Simulation summary

r2SCAN gives Rb2Au3Sn2 in P21/c, #14 a D(E_F) with spin-orbit interaction of 0.30 per eV per atom.
r2SCAN gives ThH2Po in Pmmn, #59 an a-axis electron effective mass of 0.29 m_0, an electron effective mass along the b axis of 0.61 m_0 and an effective mass of electrons along the crystallographic c axis of 24 m_0.
r²SCAN+rVV10 gives the 119Sn Mössbauer spectrum of Pt2SnBi3 in Pm, #6 an isomer shift at Sn nuclei (CaSnO3 or SnO2 standard) of 2.07 mm/s, a QS(Sn) of 1.04 mm/s, an EFG V_zz (Sn) of -11.4 ×10²¹ V/m² and a quadrupole asymmetry parameter for tin of 0.79.
GW (G₀W₀@r²SCAN) gives SnF3 in Fm-3m, #225 a calculated electronic band gap of 5.97 eV.
r²SCAN+U+rVV10 predicts that Co4(C2O4)(PO4)2·2H2O in P21/c has a formation enthalpy of -1.61 eV/atom.
r2SCAN predicts that LaScAu in P4/nmm, #129 has an imaginary part of the interband dielectric function at 3 eV of 11 and an imaginary part of the interband dielectric function at 5 eV of 5.2.
r2SCAN gives AgAuO2 in Pmmm, #47 a D(E_F) with spin-orbit interaction of 0.15 per eV per atom.
r2SCAN gives Ti3MoRu in Cmcm, #63 a Ti 3d projected DOS at the Fermi level (states/eV per Ti atom) of 0.71, a Mo 4d projected DOS at the Fermi level (states/eV per Mo atom) of 0.86 and a Ru 4d projected DOS at the Fermi level (states/eV per Ru atom) of 0.47.